Computed values

| compound | symmetry | system | functional | remark | result |
|---|---|---|---|---|---|
| BaSrHfSnO6 | Pmmm | -1.6% uniaxial strain along [010] | r²SCAN+SOC | doubtful | hole effective mass (harmonic mean over directions) 1.199 mₑ |
| Na2MgSe2 | Ibam | +2.4% uniaxial strain along [001], other dimensions held | PBE0 | - | computed band gap E_g 3.74 eV |
| InAlO3 | R3m | -2% biaxial strain in the (11-20) plane | AM05 | - | strain-induced change in total energy 8.166 meV/atom; avg. in-plane stress (+ = tension) -5.819 GPa |
| MgSn5O6 | Cm | - | RPBE | - | computed E_g (direct) 1.708 eV |